DFT results

## GeI2Y2 [No. 166]
DD-r2SCANH with spin-orbit coupling results
theoretical band gap: 0.6 eV